Simulation summary

formula	case	method	remark	result
interstitial H in amorphous In-Ga-Zn-O with an In:Ga:Zn atomic ratio of 4:2:3	structure 2, 168 atoms per cell, EF = EC, μ = ½E(H2)	DD-PBE0	a learned potential made the glass; not checked against measurements	lowest defect formation energy over all sites, charge state +1 -1.05 eV; formation energy at the energetically preferred site for net charge -1, taking only the hydride form for the -1 state 0.11 eV; formation energy E_f at the most favorable site for OH with two neighboring trapped electrons at charge -1 -0.04 eV
hydrogen interstitial (H_i) in amorphous In-Ga oxide with In:Ga = 1:5	mean across samples, EF at CBM, reservoir ½H2	hybrid DFT (HSE06)	a learned potential made the glass; not checked against measurements	lowest defect formation energy over all sites, charge state +1 -0.61 eV; formation energy at the energetically preferred site for net charge -1, taking only the hydride form for the -1 state 0.43 eV
interstitial H in amorphous In-Ga-Zn oxide (In:Ga:Zn = 10:1:1)	177-atom sample no. 3, Fermi level at the conduction band minimum, against ½H2	DD-PBE0	a learned potential made the glass; not checked against measurements	lowest defect formation energy over all sites, charge state +1 -1.34 eV; formation energy at the energetically preferred site for net charge -1, taking only the hydride form for the -1 state 0.57 eV; formation energy E_f at the most favorable site for OH with two neighboring trapped electrons at charge -1 0.40 eV
interstitial H in amorphous In-Ga-Zn-O with an In:Ga:Zn atomic ratio of 1:1:2	structure 2, 162 atoms per cell, EF = EC, μ = ½E(H2)	HSE06 (relaxed in HSE06)	a learned potential made the glass; not checked against measurements; includes a lasting rearrangement of the glass	formation energy E_f at the most favorable site for OH with two neighboring trapped electrons at charge -1 -0.57 eV
interstitial H in amorphous In-Ga-Zn oxide (In:Ga:Zn = 2:1:3)	162-atom sample no. 4, Fermi level at the conduction band minimum, against ½H2	DFT (r2SCAN)	a learned potential made the glass; not checked against measurements	lowest defect formation energy over all sites, charge state +1 -1.44 eV; formation energy at the energetically preferred site for net charge -1, taking only the hydride form for the -1 state 0.96 eV
oxygen vacancy (V_O) in amorphous indium gallium oxide with In:Ga = 2:1	structure 2, 180 atoms per cell, EF = EC, μ = ½E(O2)	DD-PBE0	a learned potential made the glass; not checked against measurements	lowest defect formation energy over all sites, charge state +2 2.34 eV; lowest defect formation energy over all sites, charge state 0 2.70 eV
H interstitial in amorphous InGaZnO4 (cooling rate 3 K/ps)	structure 5, 168 atoms per cell, EF = EC, μ = ½E(H2)	hybrid DFT (HSE06)	a learned potential made the glass; not checked against measurements	lowest defect formation energy over all sites, charge state +1 -0.83 eV; formation energy at the energetically preferred site for net charge -1, taking only the hydride form for the -1 state 0.67 eV
hydrogen interstitial (H_i) in amorphous In-Zn oxide with In:Zn = 2:1	structure 7, 168 atoms per cell, EF = EC, μ = ½E(H2)	HISS	a learned potential made the glass; not checked against measurements	lowest defect formation energy over all sites, charge state +1 -1.02 eV; formation energy at the energetically preferred site for net charge -1, taking only the hydride form for the -1 state 0.32 eV
hydrogen interstitial (H_i) in amorphous In-Zn oxide with In:Zn = 1:2	structure 1, 156 atoms per cell, EF = EC, μ = ½E(H2)	HSE06 (relaxed in HSE06)	a learned potential made the glass; not checked against measurements	lowest defect formation energy over all sites, charge state +1 -1.10 eV; formation energy at the energetically preferred site for net charge -1, taking only the hydride form for the -1 state 0.93 eV
interstitial H in amorphous Ga-Zn oxide (Ga:Zn = 5:1)	174-atom sample no. 3, Fermi level at the conduction band minimum, against ½H2	HSE06 (relaxed in HSE06)	a learned potential made the glass; not checked against measurements	lowest defect formation energy over all sites, charge state +1 -0.35 eV; formation energy at the energetically preferred site for net charge -1, taking only the hydride form for the -1 state 0.08 eV
interstitial H in amorphous In-Ga-Zn-O with an In:Ga:Zn atomic ratio of 3:1:2	structure 4, 168 atoms per cell, EF = EC, μ = ½E(H2)	DFT (r2SCAN)	a learned potential made the glass; not checked against measurements; the trap may ionise in a larger cell; includes a lasting rearrangement of the glass	formation energy E_f at the most favorable site for OH with two neighboring trapped electrons at charge -1 0.46 eV
a-Ga2O3 with interstitial H	structure 2, 180 atoms per cell, EF = EC, μ = ½E(H2)	hybrid DFT (HSE06)	a learned potential made the glass; not checked against measurements; includes a lasting rearrangement of the glass	formation energy E_f at the most favorable site for OH with two neighboring trapped electrons at charge -1 0.05 eV